Ba3Sr2CaO6 (P-62m) was studied in r2SCAN, where its orientationally averaged effective hole mass (harmonic average) equals 0.965 mₑ and its mixing enthalpy with respect to P$\bar{6}$m2 BaSrO$_{2}$ and P$\bar{6}$m2 BaCaO$_{2}$ equals 3.107 meV/atom.